HSE06 predicts that the (010) facet of Hf6In5Sb (space group Cmmm, No. 65) (19.8 Å film) has a work function of 3.8 eV.
r2SCAN gives the (110) facet of Cs2NaTiBr6 (space group Fm-3m, No. 225) (15.4 Å film) (remark: doubtful: the run may have ended in a false, metastable or unconverged electronic or spin state) a work function of 4.7 eV.